First-principles data

When Li4Ba3Sb4 (Immm) (r2SCAN structure, axes a < b < c) is calculated with r2SCAN with spin–orbit coupling (remark: without dispersion, so weakly bound layers or chains may lie too far apart; its Fermi surface is small, so slight doping could change this greatly; it has a gap, or nearly one, in some functional, so may be no metal), the ballistic conductance per unit area across the (111) plane is 0.0270 ×10¹⁵ S/m². When C15 HfW2 (Fd-3m, #227) (r2SCAN structure) is calculated with HSE06, the ballistic conductance per unit area across the (001) plane is 0.416 ×10¹⁵ S/m², the ballistic conductance per unit area across the (110) plane is 0.428 ×10¹⁵ S/m² and the ballistic conductance per unit area across the (111) plane is 0.429 ×10¹⁵ S/m². When orthorhombic LaNi (Cmcm, #63) (r2SCAN structure, axes a < c < b) is calculated with HSE06, the ballistic conductance per unit area across the (001) plane is 0.742 ×10¹⁵ S/m², the ballistic conductance per unit area across the (100) plane is 0.575 ×10¹⁵ S/m², the ballistic conductance per unit area across the (010) plane is 0.445 ×10¹⁵ S/m², the ballistic conductance per unit area across the (110) plane is 0.566 ×10¹⁵ S/m², the ballistic conductance per unit area across the (101) plane is 0.688 ×10¹⁵ S/m² and the ballistic conductance per unit area across the (011) plane is 0.705 ×10¹⁵ S/m². When Zr6CoAs2 (P-62m) (r2SCAN structure) is calculated with PBEsol, the ballistic conductance per unit area across the (0001) plane is 0.783 ×10¹⁵ S/m², the ballistic conductance per unit area across the (10-10) plane is 0.313 ×10¹⁵ S/m², the ballistic conductance per unit area across the (11-20) plane is 0.316 ×10¹⁵ S/m² and the ballistic conductance per unit area across the (10-11) plane is 0.702 ×10¹⁵ S/m². When tetragonal LuNi2Ge2 (I4/mmm, #139) (r2SCAN structure) is calculated with r2SCAN with spin–orbit coupling, the ballistic conductance per unit area across the (001) plane is 0.764 ×10¹⁵ S/m², the ballistic conductance per unit area across the (100) plane is 0.639 ×10¹⁵ S/m², the ballistic conductance per unit area across the (110) plane is 0.620 ×10¹⁵ S/m², the ballistic conductance per unit area across the (101) plane is 0.681 ×10¹⁵ S/m² and the ballistic conductance per unit area across the (111) plane is 0.643 ×10¹⁵ S/m². We ran PBEsol on trigonal Nb2C (P-3m1, #164) (r2SCAN structure) (remark: the lattice has imaginary phonons at 295 K in one or more functionals) and found that its ballistic conductance per unit area across the (0001) plane is 0.378 ×10¹⁵ S/m², its ballistic conductance per unit area across the (10-10) plane is 0.371 ×10¹⁵ S/m², its ballistic conductance per unit area across the (11-20) plane is 0.367 ×10¹⁵ S/m² and its ballistic conductance per unit area across the (10-11) plane is 0.382 ×10¹⁵ S/m². When AuBe5-type ZrCu5 (r2SCAN structure) is calculated with LAK, the ballistic conductance per unit area across the (001) plane is 0.637 ×10¹⁵ S/m², the ballistic conductance per unit area across the (110) plane is 0.673 ×10¹⁵ S/m² and the ballistic conductance per unit area across the (111) plane is 0.657 ×10¹⁵ S/m². We ran r²SCAN on Y3Cu4Sn4 (Immm) (r2SCAN structure, axes a < b < c) and found that its ballistic conductance per unit area across the (111) plane is 0.258 ×10¹⁵ S/m². We ran HSE06 on Y4C5 (Pbam) (r2SCAN structure, axes c < a < b) and found that its ballistic conductance per unit area across the (001) plane is 0.396 ×10¹⁵ S/m², its ballistic conductance per unit area across the (100) plane is 0.285 ×10¹⁵ S/m², its ballistic conductance per unit area across the (010) plane is 0.293 ×10¹⁵ S/m², its ballistic conductance per unit area across the (110) plane is 0.303 ×10¹⁵ S/m², its ballistic conductance per unit area across the (101) plane is 0.392 ×10¹⁵ S/m² and its ballistic conductance per unit area across the (011) plane is 0.396 ×10¹⁵ S/m². We ran r²SCAN on orthorhombic Re2P (Pnma, #62) (r2SCAN structure, axes b < a < c) and found that its ballistic conductance per unit area across the (001) plane is 0.602 ×10¹⁵ S/m², its ballistic conductance per unit area across the (100) plane is 0.504 ×10¹⁵ S/m², its ballistic conductance per unit area across the (010) plane is 0.581 ×10¹⁵ S/m², its ballistic conductance per unit area across the (110) plane is 0.550 ×10¹⁵ S/m², its ballistic conductance per unit area across the (101) plane is 0.541 ×10¹⁵ S/m² and its ballistic conductance per unit area across the (011) plane is 0.596 ×10¹⁵ S/m². We ran HSE06 on eta2-CuAl (C2/m, #12) (remark: not checked against measurements) and found that its ballistic conductance per unit area across the (001) plane is 0.619 ×10¹⁵ S/m², its ballistic conductance per unit area across the (100) plane is 0.551 ×10¹⁵ S/m², its ballistic conductance per unit area across the (010) plane is 0.636 ×10¹⁵ S/m², its ballistic conductance per unit area across the (110) plane is 0.634 ×10¹⁵ S/m², its ballistic conductance per unit area across the (101) plane is 0.583 ×10¹⁵ S/m² and its ballistic conductance per unit area across the (011) plane is 0.665 ×10¹⁵ S/m². When SrAg2 (Imma) (r2SCAN structure, axes a < b < c) is calculated with PBEsol, the ballistic conductance per unit area across the (001) plane is 0.408 ×10¹⁵ S/m², the ballistic conductance per unit area across the (100) plane is 0.435 ×10¹⁵ S/m², the ballistic conductance per unit area across the (010) plane is 0.347 ×10¹⁵ S/m², the ballistic conductance per unit area across the (110) plane is 0.442 ×10¹⁵ S/m², the ballistic conductance per unit area across the (101) plane is 0.437 ×10¹⁵ S/m² and the ballistic conductance per unit area across the (011) plane is 0.382 ×10¹⁵ S/m². We ran HSE06 on hexagonal Lu5Sn3 (P6_3/mcm, #193) (r2SCAN structure) and found that its ballistic conductance per unit area across the (0001) plane is 0.217 ×10¹⁵ S/m², its ballistic conductance per unit area across the (10-10) plane is 0.173 ×10¹⁵ S/m², its ballistic conductance per unit area across the (11-20) plane is 0.175 ×10¹⁵ S/m² and its ballistic conductance per unit area across the (10-11) plane is 0.205 ×10¹⁵ S/m². When Nb3Be2 (P4/mbm) is calculated with HSE06 (remark: not checked against measurements), the ballistic conductance per unit area across the (001) plane is 0.860 ×10¹⁵ S/m², the ballistic conductance per unit area across the (100) plane is 0.707 ×10¹⁵ S/m², the ballistic conductance per unit area across the (110) plane is 0.646 ×10¹⁵ S/m², the ballistic conductance per unit area across the (101) plane is 0.843 ×10¹⁵ S/m², the ballistic conductance per unit area across the (111) plane is 0.820 ×10¹⁵ S/m² and the orientation-averaged ballistic conductance per unit area is 0.759 ×10¹⁵ S/m². We ran r2SCAN with spin–orbit coupling on tetragonal CsCu4S3 (P4/mmm, #123) (r2SCAN structure) and found that its ballistic conductance per unit area across the (001) plane is 0.0593 ×10¹⁵ S/m², its ballistic conductance per unit area across the (100) plane is 0.306 ×10¹⁵ S/m², its ballistic conductance per unit area across the (110) plane is 0.283 ×10¹⁵ S/m², its ballistic conductance per unit area across the (101) plane is 0.286 ×10¹⁵ S/m² and its ballistic conductance per unit area across the (111) plane is 0.274 ×10¹⁵ S/m². When hexagonal PbNbS2 (P6_3/mmc, #194) (r2SCAN structure) is calculated with PBEsol, the ballistic conductance per unit area across the (0001) plane is 0.136 ×10¹⁵ S/m², the ballistic conductance per unit area across the (10-10) plane is 0.370 ×10¹⁵ S/m², the ballistic conductance per unit area across the (11-20) plane is 0.351 ×10¹⁵ S/m² and the ballistic conductance per unit area across the (10-11) plane is 0.373 ×10¹⁵ S/m².